Calculated properties

Within DFT (r2SCAN), As4Ca3EuGe2 [Cm, monoclinic] is found to have a magnetization M of 0.70 μB/atom. Within DFT (LDA), the (110) facet of ordered YAs0.2Sb0.8 [I4/mmm, tetragonal] (12.1 Å slab) is found to have a calculated energy gap of 0.00 eV. Ni on the Si site (site 2 of 3) in Si6Sr [Cmcm, orthorhombic] (1 of 36 replaced) was studied in DFT (PBEsol), where its mean density of states in a window of roughly ±0.4 eV centred on E_F equals 0.286 states/eV per atom. Neutral antisite Tl on the Fr sublattice in Cl6Fr2NaTl [Fm-3m, cubic] (supercell size: 40 atoms, reference: pure elements) was studied in r2SCAN-L (remark: doubtful: it includes the strain energy of another functional's geometry), where its E_f equals 2.34 eV. Within HISS, Sb on the Se site (next to 1 Cr and 2 V) in CrSe8V3 [R-3m, rhombohedral] (1 of 16 replaced) is found to have a maximum local spin moment of 3.083 Bohr magnetons. The (010) surface of FeRhS4 [P21/c] (11.0 Å film) was studied in hybrid DFT (HSE06) (remark: doubtful), where its electron affinity equals 4.70 eV. Sc on the Zr site (4-fold site) in AlNi4Zr5 [P4/m, tetragonal] (1 of 15 replaced) was studied in SevenNet-l3i5 (machine-learned potential), where its substitution energy equals -0.29 eV. Within PET-MAD-S 1.6 (machine-learned potential), Pb on the Sc site (site 3 of 4) in Al2GaN7Sc4 [Cm, monoclinic] (1 of 12 replaced) is found to have a substitution energy of 7.30 eV.